Within PET-OMAD-S (machine-learned potential), B2NP (space group P3m1) (+3% biaxial strain in the (10-10) plane) is found to have an E_strained − E_unstrained of 25.26 meV/atom and an average in-plane stress (σ_xx + σ_yy)/2 (tensile > 0) of 14.47 GPa. Within r²SCAN, Cd4SSeTe2 (space group #111) (+6.75% [001]/[100] shear strain) is found to have an E_strained − E_unstrained of 8.940 meV/atom and a shear stress σ_s of 1.379 GPa. Within EAM (force field), hcp Ag (space group #194) (+4.5% [0001]/[11-20] shear strain) is found to have an E_strained − E_unstrained of 3.273 meV/atom and a shear stress σ_s of 1.367 GPa. Within GGA-PBEsol, MgCN2 (space group #166) (under biaxial strain of -1% in the (11-20) plane) is found to have an E_strained − E_unstrained of 2.143 meV/atom and an average in-plane stress (σ_xx + σ_yy)/2 (tensile > 0) of -2.942 GPa. ordered InP0.75Sb0.25 (space group #38) (under biaxial strain of +0.75% in the (100) plane) was studied in SOGGA, where its E_strained − E_unstrained equals 1.092 meV/atom and its average in-plane stress (σ_xx + σ_yy)/2 (tensile > 0) equals 0.862 GPa. GaN (under uniaxial strain of +2.4% in the [1-100] direction) was studied in PET-OMat-S (machine-learned potential), where its E_strained − E_unstrained equals 6.225 meV/atom and its σ (uniaxial, tension positive) equals 6.976 GPa. Within MACE-MPA-0 (machine-learned potential), C54-TiSi2 (under biaxial strain of -3.6% in the (001) plane) is found to have an E_strained − E_unstrained of 35.12 meV/atom and an average in-plane stress (σ_xx + σ_yy)/2 (tensile > 0) of -12.62 GPa. Within GGA-PBEsol, Sr2ScSbO6 (space group I4/m) (+1.6% biaxial strain in the (110) plane, other dimensions held) is found to have an E_strained − E_unstrained of 7.615 meV/atom and an average in-plane stress (σ_xx + σ_yy)/2 (tensile > 0) of 5.663 GPa. Within SCAN+rVV10, GaAl5P5As (space group #8) (+2% biaxial strain in (001), no Poisson relaxation) is found to have an E_strained − E_unstrained of 11.04 meV/atom and an average in-plane stress (σ_xx + σ_yy)/2 (tensile > 0) of 4.028 GPa. HfS3 (space group #11) (+5.4% [100]/[010] shear strain) was studied in MACE-MPA-0+D3(BJ) (machine-learned potential), where its E_strained − E_unstrained equals 6.196 meV/atom and its shear stress σ_s equals 1.851 GPa. CdSiPBi (space group I212121) (+2.4% uniaxial strain along [010]) was studied in BEEF-vdW, where its E_strained − E_unstrained equals 2.009 meV/atom and its σ (uniaxial, tension positive) equals 1.007 GPa. Within MS1, Ca3SeC3 (space group #65) (under uniaxial strain of +0.5% in the [010] direction) is found to have an E_strained − E_unstrained of 0.218 meV/atom and a σ (uniaxial, tension positive) of 0.825 GPa. rhombohedral Al4C3 (under uniaxial strain of -3% in the [1-100] direction) was studied in r²SCAN, where its E_strained − E_unstrained equals 10.22 meV/atom and its σ (uniaxial, tension positive) equals -9.592 GPa. Within PET-MAD-S 1.6 (machine-learned potential), HfTaGaC (space group #164) (under biaxial strain of +1% in the (11-20) plane) is found to have an E_strained − E_unstrained of 2.927 meV/atom and an average in-plane stress (σ_xx + σ_yy)/2 (tensile > 0) of 3.160 GPa. Within PET-OMat-S (machine-learned potential), SnSi4Ge2C (space group #8) (under biaxial strain of -3% in the (001) plane) is found to have an E_strained − E_unstrained of 16.77 meV/atom and an average in-plane stress (σ_xx + σ_yy)/2 (tensile > 0) of -4.551 GPa. Within rVV10, Mo3SSe4Te (space group #8) (under biaxial strain of -1.2% in the (100) plane) is found to have an E_strained − E_unstrained of 2.041 meV/atom and an average in-plane stress (σ_xx + σ_yy)/2 (tensile > 0) of -1.292 GPa. FeCo2AlC (space group #123) (under biaxial strain of -1% in the (100) plane) was studied in MACE-MPA-0 (machine-learned potential), where its E_strained − E_unstrained equals 2.994 meV/atom and its average in-plane stress (σ_xx + σ_yy)/2 (tensile > 0) equals -4.754 GPa. AlN (space group #225) (under biaxial strain of +1% in the (001) plane) was studied in PET-OMat-S (machine-learned potential), where its E_strained − E_unstrained equals 2.107 meV/atom and its average in-plane stress (σ_xx + σ_yy)/2 (tensile > 0) equals 3.924 GPa. LiScAlBiO6 (space group #146) (under uniaxial strain of +1.5% in the [1-100] direction) was studied in AM05, where its E_strained − E_unstrained equals 1.240 meV/atom and its σ (uniaxial, tension positive) equals 2.505 GPa. CsKH2S2 (space group #6) (under biaxial strain of -2% in the (100) plane) was studied in GGA-PBEsol, where its E_strained − E_unstrained equals 1.521 meV/atom and its average in-plane stress (σ_xx + σ_yy)/2 (tensile > 0) equals -0.446 GPa. Within LDA, stannite Cu2CdGeSe4 (under biaxial strain of -3.6% in the (001) plane) is found to have an E_strained − E_unstrained of 14.42 meV/atom and an average in-plane stress (σ_xx + σ_yy)/2 (tensile > 0) of -2.967 GPa. zinc blende BeS (under uniaxial strain of -1% in the [110] direction) was studied in GGA-PBEsol, where its E_strained − E_unstrained equals 0.778 meV/atom and its σ (uniaxial, tension positive) equals -1.731 GPa. TiSiO4 (space group #82) (under biaxial strain of -1.5% in the (001) plane) was studied in r²SCAN, where its E_strained − E_unstrained equals -0.547 meV/atom and its average in-plane stress (σ_xx + σ_yy)/2 (tensile > 0) equals 0.096 GPa. Within GFN1-xTB (tight binding), 2H-WS2 (+2.4% [0001]/[11-20] shear strain) (remark: doubtful: it relaxed to a cell whose proportions differ from the given one's by over 8%) is found to have an E_strained − E_unstrained of 0.373 meV/atom and a shear stress σ_s of 0.288 GPa.